ωB97M-V//PBE0-D3(BJ) run on gas-phase reaction WF6(thf) → WF6 + THF, thf: tetrahydrofuran (remark: this method missed its lab check) finished: bond dissociation enthalpy at 298 K = 24.7 kJ/mol, Gibbs energy of reaction at 298 K and 1 bar = -26 kJ/mol, Gibbs energy of reaction at 500 K and 1 bar = -62 kJ/mol, Gibbs energy of reaction at 700 K and 1 bar = -97 kJ/mol
DD-r²SCAN run on α-quartz silica, defect pair of a substitutional F impurity at the O site and F in an interstitial position (F_O–F_i), ground-state configuration in each charge state (remark: the pair may not be bound; not checked against measurements) finished: transition level above valence band (0/-2) = 9.01 eV, pressure coefficient of the transition level's height above the valence band (0/-2) = -35 meV/GPa, pressure coefficient of the transition level's depth below the conduction band (0/-2) = 164 meV/GPa
HISS run on O-vacancy defect in an a-In-Ga-O film composition of In:Ga = 2:1 (atomic), realization no. 4 of the 180-atom cell, electron chemical potential at the CBM, atomic reference ½O2 (remark: a learned potential made the glass; not checked against measurements; the highest saddle's energy is only estimated) finished: lowest formation energy plus long-range migration barrier (charge +2) = 4.07 eV
HSE06 (partly with r²SCAN force constants) + T-matrix and Boltzmann transport run on zinc-blende gallium phosphide, substitutional In impurity at the Ga site (In_Ga), 1 × 10²⁰ neutral defects per cubic centimeter (remark: the same calculation in r2SCAN missed its lab check) finished: lattice thermal conductivity at 200 K = 80.8 W/(m K), lattice thermal conductivity at 400 K = 42.1 W/(m K), lattice thermal conductivity at 600 K = 29.1 W/(m K)
DFT-HSE06 run on beryllium-doped tetragonal HfO2 (space group P42/nmc) with Be on 9.38% of its cation sites and compensating vacancies on 4.69% of its O sites, relaxed lattice parameters and positions (zero stress), one Hf29Be3O61 SQS, no configurational averaging (remark: not checked against measurements; the tetragonal cell is distorted, and is tetragonal only on average) finished: mean optical permittivity = 4.18
RPBE run on AlN [P63mc], ordered alloy with Sc on 1 of 2 Al sites, wurtzite structure, neutral AlScN2 cell of symmetry P3m1, Sc fills whole (0001) planes, in tension along [0001], other stresses relaxed finished: true tensile stress (at 15% tensile strain) = 23.9 GPa, true tensile stress (at 17.5% tensile strain) = 25.1 GPa, true tensile stress (at 20% tensile strain) = 24.8 GPa, true tensile stress (at 22.5% tensile strain) = 22.7 GPa
DD-PBE0 run on substitutional fluorine impurity (F_O) in low-density (5.53 g cm⁻³) amorphous InGaZnO4, O site with d(O–Ga) = 1.85 Å and d(O–Zn) = 1.87, 1.97 Å in the defect-free cell (remark: a learned potential made the glass; not checked against measurements; one site in one model) finished: reaction energy of filling the O vacancy (negative if favourable) (from ½F2, charge 0 when empty and +1 when filled, Fermi level at the conduction band minimum) = -4.46 eV, reaction energy of filling the O vacancy (negative if favourable) (from ½F2, charge +2 when empty and +1 when filled, Fermi level at the conduction band minimum) = -4.90 eV
BEEF-vdW on rev-vdW-DF2 geometries run on pristine (111) face of Cu2O, ordered monolayer of the sulfonic acid C4H10O3S (R-SO3H → RSO3* + H*, R = butyl, H* on a surface anion), molecular coverage 4.84 nm⁻², 3 per periodic cell (remark: not checked against measurements; a non-stoichiometric surface may be more stable; not every molecule is bonded to the surface; protons moved, so the layer isn't quite the equation's product; includes a rearrangement of the surface) finished: reaction energy per molecule (from the uncoated surface and the gas, negative if favourable) = -1.52 eV
rev-vdW-DF2 run on stack of MoSe2, WSe2 and WSe2 (bottom to top) in AbA BaB CbC stacking, anion positions in capital letters, lowest plane first, strained to remove the lattice mismatch (remark: not checked against measurements) finished: spacing between the facing atomic planes of layers 1 and 2 (from the bottom) = 3.167 Å, spacing between the facing atomic planes of layers 2 and 3 (from the bottom) = 3.184 Å
r²SCAN with HSE06 band edges run on alpha-Al2O3 [R-3c], Zr on Al's site (remark: this method missed its lab check on levels) finished: zero phonon line (hole capture at charge 0) = 6.26 eV, relaxation energy (hole capture at charge 0) = 1.17 eV, mean phonon energy (hole capture at charge 0) = 91 meV, lower bound on the Huang Rhys factor (hole capture at charge 0) = 12.8, classical barrier to nonradiative capture (hole capture at charge 0) = 5.55 eV, emission width at 300 K (hole capture at charge 0) = 0.79 eV
scalar-relativistic Hartree-Fock run on pair of neutral Sc and Ag atoms in vacuum, lowest state found, impact parameter b = 0, vs. E_cm (remark: not checked against measurements) finished: distance of closest approach (at 1000 eV) = 0.597 Å, distance of closest approach (at 3000 eV) = 0.4084 Å
r²SCAN+rVV10//rev-vdW-DF2 run on F-transfer step from adsorbed CF2C(O)CHC(CF3)O to the Ru(0001) surface, CF2C(O)CHC(CF3)O* → CF3C(O)CHC(CF)O* + F* (remark: not checked against measurements) finished: reaction energy (each species adsorbed separately) = -0.55 eV
r²SCAN+rVV10//rev-vdW-DF2 run on the reaction Mo(CH2CHCHCH2)2* + O* → Mo(CH2CHCHCH2)* + CH2CHCH(CH2)O* on Mo(110) (remark: this method puts whole depositions too far uphill) finished: reaction energy (each species adsorbed separately) = 1.80 eV
HSE06 on r²SCAN+rVV10 geometries run on a free-standing (001) film of 6 cation layers cut from monoclinic (P21/c) ZrO2, with 2 HCl taken up on each face per 27 Å² cell (remark: not checked against measurements; sensitive to the arrangement of H; the k-mesh can miss a band edge) finished: electron affinity (from the bulk band edge, mean of both faces) = 4.51 eV
PBEsol + Landauer transport run on the Σ49 (9-14)[11-2] symmetric tilt grain boundary in bcc Nb (remark: the same calculation in r2SCAN missed its lab check; a lower structure may exist) finished: specific resistance = 0.753 fΩ m², mean electron reflection probability = 59.2 %, Landauer conductance per area = 0.7854 ×10¹⁵ S/m²
r²SCAN+rVV10//rev-vdW-DF2 run on iPr-dad adsorbed on Al/Co-terminated CoAl(110), iPr-dad: 1,4-diisopropyl-1,4-diazabutadiene (remark: the same calculation in rev-vdW-DF2 missed its lab check; the slab's lower magnetic state isn't used) finished: adsorption energy (negative if bound) = -3.58 eV, formation energy (against CH4(g), NH3(g) and H2(g)) = 5.82 eV
transition-state theory on rev-vdW-DF2//r²SCAN+rVV10 run on H-terminated Si0.5Ge0.5(001)-(2×1) at the in-plane lattice parameter of Si (−2.0% strain), reaction Ge2H6(g) + H* → GeH3* + GeH4(g) (exchange with a surface group; the molecule's Ge atom gives one of its own H atoms to the leaving group, and takes the surface's) at a surface Si atom, 2.36 nm² supercell (remark: not checked against measurements; a lower path may exist; one random arrangement of the alloy) finished: log10 of the rate of crossing the barrier in s⁻¹ (from the gas at 1 Torr, per free site, 400 °C) = -7.5, log10 of the rate of crossing the barrier in s⁻¹ (from the gas at 1 Torr, per free site, 600 °C) = -5.1, log10 of the rate of crossing the barrier in s⁻¹ (from the gas at 1 Torr, per free site, 800 °C) = -3.5, log10 of the rate of crossing the barrier in s⁻¹ (from the gas at 1 Torr, per free site, 1000 °C) = -2.4, log10 of the rate constant of crossing the barrier in s⁻¹ (from the adsorbed state, 400 °C) = 1.3, log10 of the rate constant of crossing the barrier in s⁻¹ (from the adsorbed state, 600 °C) = 4.1
DFT-PBEsol run on polar orthorhombic (space group No. 29) ZrO2 co-substituted with Gd (6.25% of cation sites) and Sc (6.25% of cation sites) plus compensating O-site vacancies (3.12% of O sites), no applied stress, Zr28Gd2Sc2O62 quasirandom supercell (one configuration), homogeneous reversal via polar-spacer layer interchange (remark: the same calculation in r2SCAN+rVV10 missed its lab check; a more distorted form of the stress-free polar phase is lower; real films switch at far lower fields) finished: intrinsic coercive field from the path's steepest slope (forward) = 5.2 MV/cm, intrinsic coercive field from the path's steepest slope (backward) = 3.1 MV/cm
PBEsol on HSE06 geometries run on HfSiO4 [I41/amd], N on O's site next to a vacancy of O, charge 0, spin 1/2, about Cs symmetry, nucleus: O with 1 Si at 1.63 Å and 2 Hf at 2.14 to 2.22 Å, 3.5 Å from the atom with the most spin, mean of 2 alike (remark: this charge is never the stable one) finished: isotropic ¹⁷O hyperfine coupling a = -6.38 MHz, axial ¹⁷O hyperfine coupling b (A∥ = a + 2b) = -2.65 MHz, quadrupole coupling eQVzz/h of ¹⁷O = -2.34 MHz, net spin on the atom (in its Voronoi cell) = 0.032 electrons
DD-PBE0 on HSE06 geometries run on carbon (C) [Fd-3m, #227], substitutional Mg (Mg_C), charge 0, spin 1, about C3v symmetry, nucleus: C with 4 C at 1.53 to 1.54 Å, 3.7 Å from the atom with the most spin, mean of 6 alike finished: isotropic ¹³C hyperfine coupling a = 2.74 MHz, axial ¹³C hyperfine coupling b (A∥ = a + 2b) = 0.78 MHz, net spin on the atom (in its Voronoi cell) = 0.009 electrons
a collision-limit estimate on CCSD(T)//PBE0-D3(BJ) run on the gas-phase reaction AlBr3(AsH3) → AlBr3 + AsH3 (remark: not checked against measurements) finished: log10 of an upper bound on the high-pressure rate constant in s⁻¹ (200 °C) = 10.9, log10 of an upper bound on the high-pressure rate constant in s⁻¹ (300 °C) = 12.0, log10 of an upper bound on the high-pressure rate constant in s⁻¹ (400 °C) = 12.8
r²SCAN+rVV10 run on one N atom on free-standing pristine graphene, at the transition state for passing through (remark: bonds of the sheet break open) finished: distance from the sheet's mid-plane = 0.00 Å, Bader charge of N = -1.58 e, magnetic moment in the PAW sphere of N = 0.15 μB, shortest distance from the guest N to the sheet's C = 1.23 Å, largest displacement of an atom of the sheet = 0.75 Å, deformation energy of the sheet = 8.22 eV
DFT-r2SCAN run on titanium aluminide (TiAl) [P4/mmm, #123], B trapped at a vacancy of Ti, B coordinated by 4 Ti and 8 Al, vacancy formation energy included, B referenced to α-rhombohedral boron and removed Ti to elemental Ti (remark: not checked against measurements; run without spin, though r2SCAN would give the crystal moments) finished: solution energy (without zero-point energy) = 1.92 eV
DFT-r2SCAN run on amorphous InZnO_x (In/Zn = 1/3), In atom (bonded to 5 O; 3.26 Å from the defect) at interstitial H (charge -1; as H on metal; nearest metals Zn at 1.7 Å, Zn at 1.7 Å, Zn at 2.5 Å, Zn at 2.7 Å and Zn at 2.8 Å) (remark: such values missed their lab check, which had only other elements; a learned potential made the glass; usually not the lowest form at this charge) finished: quadrupole coupling C_Q of ¹¹⁵In = -262 MHz, field-gradient asymmetry η = 0.14